Calculated properties

With RPBE on r2SCAN geometries, we obtain for the recoil ejection of Br from the surface of bare amorphous HfO2 plus 7.5 HBr/nm² (kick along the outward normal to the Br atom, which has no covalent bonds to the surface and lies 2.23 Å below the highest atom, 1.19 nm² cell at 0 K) (remark: not checked against measurements; it's an ion on the surface but leaves neutral, so this includes moving an electron; a learned potential made the glass) an unrelaxed binding energy of Br (cost of removal as a neutral atom, all atoms fixed) of 4.52 eV.
With PBEsol on r2SCAN geometries, we obtain for the recoil ejection of SiO from the surface of Si0.5Ge0.5(100)-(2×1), with one H on each dimer atom, then modified (added O: 3.3 per nm²) (kick along the outward normal to the group SiO as a whole with ligands that it shared with its neighbours, which has 3 Si-Ge and 1 O-Si bonds to the surface and whose Si lies 3.54 Å below the highest atom, 1.22 nm² cell at 0 K) (remark: not checked against measurements) an energy cost of removing a neutral SiO group with both fragment and surface held rigid of 7.52 eV.
Calculations on the recoil ejection of MoN from the surface of pristine Mo(110) after an uptake of 1.2 N atoms nm⁻² (kick along the outward normal to the group MoN as a whole with ligands that it shared with its neighbours, which has 10 Mo-Mo and 3 N-Mo bonds to the surface and whose Mo lies 1.10 Å below the highest atom, 0.84 nm² cell at 0 K) with PBEsol on r2SCAN geometries (remark: the same calculation in r2SCAN missed its lab check on differences between elements' cohesive energies) yield an energy cost of removing a neutral MoN group with both fragment and surface held rigid of 14.29 eV.
Calculations on the recoil ejection of Br from the surface of pristine Cu(110) after an uptake of 8.4 Br atoms nm⁻² (bromine at a depth of 0.16 Å from the slab's highest atom, attached through 5 Br–Cu bonds, recoiling perpendicularly outward, 0 K, 0.72 nm² cell) with r2SCAN+rVV10 on r2SCAN geometries (remark: the same calculation in r2SCAN missed its lab check on differences between elements' cohesive energies) yield an unrelaxed binding energy of Br (cost of removal as a neutral atom, all atoms fixed) of 3.08 eV.
With r2SCAN+rVV10 on r2SCAN geometries, we obtain for the recoil ejection of F from the surface of pristine Ru(0001) after an uptake of 1.3 F atoms nm⁻² (PKA: outermost F with 3 F–Ru bonds to the surface, direction: outward normal, cell: 0.76 nm², temperature: 0 K) (remark: the same calculation in r2SCAN missed its lab check on differences between elements' cohesive energies) an unrelaxed binding energy of F (cost of removal as a neutral atom, all atoms fixed) of 4.26 eV.
With PBEsol on r2SCAN geometries, we obtain for the recoil ejection of H from the surface of initially clean asymmetric-dimer Si(100)-p(2×2) with HCl added to a coverage of 1.7 × 10¹⁴ cm⁻² (T = 0 K, cell area A = 1.18 nm², outward recoil ⊥ surface, H bound to 1 surface Si, height −0.51 Å relative to the topmost atom) (remark: the same calculation in r2SCAN missed its lab check on differences between elements' cohesive energies) an unrelaxed binding energy of H (cost of removal as a neutral atom, all atoms fixed) of 3.50 eV.
With PBEsol on r2SCAN geometries, we obtain for the recoil ejection of O from the surface of initially bare Al(111), then modified (added O: 14.5 per nm²) (kick along the outward normal to the O atom, which has 3 O-Al bonds to the surface and is outermost, 0.83 nm² cell at 0 K) (remark: the same calculation in r2SCAN missed its lab check on differences between elements' cohesive energies) an unrelaxed binding energy of O (cost of removal as a neutral atom, all atoms fixed) of 8.88 eV.
Calculations on the recoil ejection of MoO from the surface of monolayer MoS2 containing O_S substitutional defects at 8.6 nm⁻² (MoO with its bridging ligands kicked collectively along the outward normal, 3 Mo–S + 2 Mo–O + 2 O–Mo bonds to the surface, Mo depth 1.63 Å below the top atom, cell area 1.40 nm², 0 K) with PBEsol on r2SCAN geometries (remark: not checked against measurements) yield an energy cost of removing a neutral MoO group with both fragment and surface held rigid of 15.59 eV.
Calculations on the recoil ejection of NH3 from the surface of clean TiN(100) surface after addition of 16.8 H/nm² (whole NH3 group kicked along the outward surface normal, 1 N–Ti bond to the surface, group's N atom 0.49 Å below the topmost atom, 0.71 nm² cell, 0 K) with PBEsol on r2SCAN geometries (remark: not checked against measurements) yield an energy cost of removing a neutral NH3 group with both fragment and surface held rigid of 1.57 eV.
With r2SCAN+rVV10 on r2SCAN geometries, we obtain for the recoil ejection of OH from the surface of chlorinated α-Al2O3(0001), with 5.1 terminal Cl and 5.1 bridging OH per nm² (whole OH group kicked along the outward surface normal, 3 O–Al bonds to the surface, group's O atom 2.63 Å below the topmost atom, 1.37 nm² cell, 0 K) (remark: not checked against measurements) an energy cost of removing a neutral OH group with both fragment and surface held rigid of 7.14 eV.
With PBEsol on r2SCAN geometries, we obtain for the recoil ejection of NH from the surface of β-Si3N4(0001) carrying 6.0 nm⁻² F and 6.0 nm⁻² NH (kick 25° from the outward normal at a random open azimuth to the group NH as a whole, which has 2 N-Si bonds to the surface and whose N lies 1.32 Å below the highest atom, 1.50 nm² cell at 0 K) (remark: not checked against measurements) an energy cost of removing a neutral NH group with both fragment and surface held rigid of 7.86 eV.
Calculations on the recoil ejection of Si(OH) from the surface of OH-bearing amorphous SiO2, rearranged (whole Si(OH) group kicked along the outward surface normal, 3 Si–O bonds to the surface, group's Si atom 1.69 Å below the topmost atom, 1.45 nm² cell, 0 K) with r²SCAN (remark: not checked against measurements; a learned potential made the glass) yield an energy cost of removing a neutral Si(OH) group with both fragment and surface held rigid of 15.64 eV.